DFT results

Q: What does DFT-r2SCAN give for Hg2SeTe (Pmn21)?
A: The E_f is -0.22 eV/atom.